reaction SiH₃N(CH₃)₂* → N(CH₃)₂* + SiH₃* on Si-terminated tetragonal WSi₂(112) precovered with 14.5 F per nm², cell cross-section 1.24 nm^2
functional: rev-vdW-DF2
remark: this method missed its lab check on clean surfaces' barriers; the layer has a lower arrangement that the search missed; the barrier may be too high, as the path starts above the reactants' lowest state; the surface itself rearranges; the layer rearranges into a higher form than its reference, and a lower one may exist; may include a further rebuilding of the surface
TS energy vs. gas-phase reactant: 1.94 eV
transition-state destabilization relative to the clean surface, both energies referenced to the gas (positive = less stable): 2.65 eV

aqueous equilibrium [ScCl(H2O)5]²⁺ + Cl⁻ ⇌ [ScCl2(H2O)5]⁺
functional: PBE0-D3(BJ)/SMD//B3LYP-D4 with no outer waters
remark: the same calculation in ωB97M-V/SMD missed its lab check; the method's mean absolute error on like measurements is 10.0 log units
log K for binding at 25 °C: 4.9

Sn atom occupying an Ru site in amorphous Ru₅₀Zr₅₀, mean of the per-site values
functional: RPBE on r²SCAN geometries
remark: not checked against measurements; a learned potential made the glass; sites were chosen for an easy hop of the host's atom
activation barrier for a jump into an adjacent vacant Ru site: 0.82 eV

the reaction RuCp2* → Ru(cyclo[CCHCHCHCH])(Cp)* + H* on Ru(10-15) precovered with 8.9 CO per nm², 1.69 nm² cell
functional: harmonic transition-state theory on RPBE//rev-vdW-DF2
remark: any barrier to entering the layer is left out; may be too fast, as any rise to the separated fragments isn't counted
decadic logarithm of the reactive sticking coefficient at 300 °C in the absence of blocking by the layer: -37.9

amorphous In-Ga-Zn-O (In:Ga:Zn = 2:3:1), O atom (bonded to 3 In and 1 Zn; 3.70 Å from the defect) at an O vacancy holding one H (charge +1; as H on metal; the missing O was bonded to 3 In and 1 Ga; nearest metals In at 2.3 Å, In at 2.4 Å, Ga at 2.4 Å, In at 2.5 Å and Ga at 2.8 Å)
functional: LAK on r²SCAN geometries
remark: such values missed their lab check; a learned potential made the glass
C_Q(¹⁷O): -1.25 MHz

elementary step IrF₆* → IrF₅* + F* on the Cl-precovered (7.6 per nm²) Si-terminated IrSi(011) surface, axes b < a < c, cell cross-section 1.57 nm^2
functional: optB88-vdW//rev-vdW-DF2
remark: the same calculation in rev-vdW-DF2 missed its lab check on clean surfaces' barriers; the barrier may be too high, as the path starts above the reactants' lowest state; the layer rearranges into a higher form than its reference, and a lower one may exist; the saddle is mainly another motion than the bond's breaking
activation energy from the adsorbed reactant: 0.30 eV

α-quartz SiO2 (space group P3221), Hf on Si's site next to interstitial Li, charge 0, spin 1/2, about C2 symmetry, nucleus: Si with 4 O at 1.60 to 1.63 Å, 3.17 Å from the atom with the most spin, mean of 2 alike
functional: r²SCAN on HSE06 geometries
remark: this charge is never the stable one; the isotropic part lacks core polarization
²⁹Si isotropic hyperfine coupling constant: 1.90 MHz
anisotropic ²⁹Si hyperfine constant b (A∥ = a + 2b): 0.23 MHz

a-Zr₂Al₂O₇, one H2 molecule, at the migration bottleneck of one glass model, centred 1.3 Å from the nearest atom before gas insertion, tightest contact 1.61 Å from guest H to host O
functional: rev-vdW-DF2 on r²SCAN+rVV10 geometries
remark: not checked against measurements; a learned potential made the glass; bonds of the glass change; for the intact gas, which may also react with the glass; the gas reacts beyond the saddle
energy barrier for permeation from the gas phase to the highest saddle point on the most favourable path through the glass: 2.40 eV
bottleneck energy of the easiest diffusion path through the glass, relative to the most stable site: 1.73 eV

amorphous In-Ga-Zn-O (In:Ga:Zn = 3:2:1), O atom (bonded to 3 In and 1 Ga; 2.84 Å from the defect) at interstitial H (charge -1; as a hydroxyl; nearest metals Ga at 2.4 Å, In at 2.5 Å, In at 2.8 Å, In at 3.0 Å and In at 3.6 Å)
functional: LAK on r²SCAN geometries
remark: such values missed their lab check; a learned potential made the glass; it may ionize in a larger cell; metals trap two of the electrons, and in HSE06 such forms are almost never as stable as charge +1; the sign means little, as η is near 1
C_Q(¹⁷O): -1.96 MHz

isolated neutral La–Re diatomic system, lowest state found, E(AB) − E(A) − E(B)
functional: scalar-relativistic ωB97M-V
remark: not checked against measurements; lacks spin-orbit coupling, which matters here
E_int at R = 1.8 Å: 2.557 eV
E_int at R = 2 Å: -1.479 eV
E_int at R = 2.2 Å: -2.633 eV

interstitial Ru in amorphous W₄N, geometry-optimized from the largest cavities, site average
functional: PBEsol on r²SCAN geometries
remark: not checked against measurements; a learned potential made the glass
solution energy relative to bulk Ru: 1.02 eV

GaN(0001) with Cl at three quarters of a monolayer relative to the top Ga layer, etch step *GaCl + *N + HF(g) + H2O(g) → *GaCl-F + *N-H + H2O(g), where F is shared with Ga and Ga (HF splitting its H-F bond over GaCl and N, with H2O as the proton's relay), N site with initial N–Ga bond lengths of 1.93, 1.94, 1.95 and 1.98 Å, cell area 1.05 nm²
functional: HSE06-D3(BJ)//r²SCAN+rVV10
remark: not checked against measurements; other bonds change too; the polar slab has an unscreened field; the product isn't quite the equation's
reaction energy from the separated reactants to the separated products: 0.71 eV
reaction energy from the separated reactants to the adsorbed products, before desorption: -0.21 eV
desorption energy (E_des) of the gas-phase product: 0.92 eV

Si(100)-2×1 with each dimer capped by one NH₂ and one H and all NH₂ aligned along one side of the row, etch step (*Si)2(*SiH)Si(NH2) + HF(g) + HF(g) → (*Si)2(*SiH)SiF + HF(g) + NH3(g) (HF replacing NH2, with a second HF as the proton's relay), supercell cross-section 1.18 nm²
functional: rev-vdW-DF2//r²SCAN+rVV10
remark: r2SCAN+rVV10 missed its lab check on barriers; a higher saddle may lie on the way; the saddle covers only a later part of the step; the saddle covers only part of the step
reverse activation barrier with respect to the adsorbed final state: 0.21 eV

fluorinated α-Al2O3(0001), with 10.2 F per nm², reaction Al(NMe2)* + F* + Ga(NMe2)3(g) → Al(NMe2)2* + GaF(NMe2)2(g) at a top Al atom (originally bonded to 3 F and 3 O), in a rebuilt form of the surface, 1.37 nm² cell
functional: rev-vdW-DF2//r²SCAN+rVV10
remark: not checked against measurements; the surface has many rebuilt forms, and lower ones may exist
reaction energy ΔE for taking up the ligand: -0.44 eV

inward diffusion of N at the Si-terminated TaSi2(10-12) surface, the most weakly bound atom of an adsorbed layer of 4.9 N atoms/nm² (5 per cell), with the others left on the surface, from its most stable site on the surface to that up to 2.15 Å deep
functional: RPBE on rescaled rev-vdW-DF2 geometries
remark: not checked against measurements
overall electronic energy barrier (w/o ZPVE): 0.99 eV

amorphous Ga-Zn oxide (Ga:Zn = 1:5), Zn atom (neighbours O at 1.93, 2.08 and 2.09 Å; H at 1.63 and 2.19 Å; nearest metal Zn at 2.72 Å; 1.63 Å from the defect) at an O vacancy holding two H (charge 0; as two H on metals; the missing O was bonded to 4 Zn; nearest metals Zn at 2.0 Å, Zn at 2.1 Å, Zn at 2.4 Å, Zn at 2.8 Å and Zn at 2.9 Å)
functional: HSE06 ΔSCF on r²SCAN geometries
remark: not checked against measurements; a learned potential made the glass; includes a lasting rearrangement of the glass
Zn 2p core-level binding energy shift relative to the Zn average in the defect-free film: 0.63 eV

tetragonal (P42/nmc) ZrO2 with Al on 12.5% of the cation sites and compensating vacancies on 3.12% of the O sites, with the dopants clustered on neighbouring sites, stress-free, Zr28Al4O62 cell
functional: HSE06 on r²SCAN+rVV10 geometries
remark: the same calculation in r2SCAN+rVV10 missed its lab check
energy relative to the polar orthorhombic Pca2_1 phase: -11.5 meV per formula unit

Mn diffusion along the Σ5 (001) twist grain boundary in fcc Cu
functional: r2SCAN
remark: this method missed its lab check; may depend on the cell's width
relative energy of the Mn interstitial or interstitialcy, referenced to the most stable Mn state there: 0.60 eV

CF₂ on fluorinated hexagonal-phase La₂O₃(0001) with F at a surface density of 15.0 nm⁻², molecular adsorption, coverage 0.83 nm⁻²
functional: r²SCAN+rVV10
remark: not checked against measurements; one of several forms of this termination; the surface is metastable, as it has a lower form
binding energy to the surface (negative if bound): -0.60 eV

amorphous indium zinc oxide with an atomic In:Zn ratio of 1:3, O atom (bonded to 4 Zn; 3.18 Å from the defect) at an O vacancy with one H 3.9 Å away (charge -1; as H on metal; the missing O was bonded to 1 In and 3 Zn; the metals nearest to the vacant site are Zn at 1.5 Å, Zn at 1.7 Å, Zn at 1.8 Å, Zn at 2.6 Å and Zn at 2.9 Å)
functional: LAK on r²SCAN geometries
remark: such values missed their lab check; a learned potential made the glass; metals trap two of the electrons, and in HSE06 such forms are almost never as stable as charge +1
C_Q(¹⁷O): 2.09 MHz

bare tetragonal SrTiO3(001), TiO2-ended, etch step *TiCl + HCl(g) → *TiCl-Cl + H (on 1 O) (HCl splitting its H-Cl bond; once the site has reacted with 1 HCl), 1.21 nm² cell
functional: rev-vdW-DF2//r²SCAN+rVV10
remark: not checked against measurements; other bonds change too; the product isn't quite the equation's
reaction energy referenced to the separated reactants: -1.49 eV

adsorbed Pt monomer on compressively strained Ta(110) (3%, biaxial)
functional: transition-state theory on RPBE with r²SCAN+rVV10's prefactor
remark: not checked against measurements
surface-diffusion hop rate per path, lowest-barrier direction, 25 °C: 70 s⁻¹
surface-diffusion hop rate per path, lowest-barrier direction, 100 °C: 8000 s⁻¹
surface-diffusion hop rate per path, lowest-barrier direction, 250 °C: 1.8e+06 s⁻¹
surface-diffusion hop rate per path, lowest-barrier direction, 400 °C: 3.5e+07 s⁻¹

zinc blende Si₀.₅Ge₀.₅, vanadium at an interstitial site, an ordered alloy, charge +1, spin 2, about Td symmetry, nucleus: Ge with 4 Si at 2.38 to 2.40 Å, 4.89 Å from the atom with the most spin, mean of 4 alike
functional: HSE06
remark: the ground state is unsure; a mean over unlike nuclei or directions; the isotropic part lacks core polarization
isotropic component of the germanium-73 hyperfine tensor: -3.16 MHz
⁷³Ge axial hyperfine parameter b (defined by A∥ = a + 2b): -0.10 MHz

dissociation of cyclo[CH(CH₃)CH₂CH₂CH₂CH₂]* into cyclo[C(CH₃)CH₂CH₂CH₂CH₂]* and H* on Sc/Si-terminated ScSi(010) (c < a < b setting)
functional: harmonic transition-state theory on RPBE//rev-vdW-DF2
remark: the reactant is unbound in this method, so this means little
log10(k_1/s⁻¹), forward step, T = 200 °C: -0.8
log10(k_1/s⁻¹), forward step, T = 300 °C: 1.5
log10(k_1/s⁻¹), forward step, T = 400 °C: 3.2